First-principles data

[PET-OMat-S (machine-learned potential)] W2MoSi2 (P4/mbm) (remark: without LO-TO splitting): maximum zone-center phonon frequency (no LO-TO splitting) = 466 cm-1
[DFT-PBEsol] Zn3PbHg2S6 (P1, no. 1) (remark: doubtful): total (electronic + ionic) dielectric constant = 13.4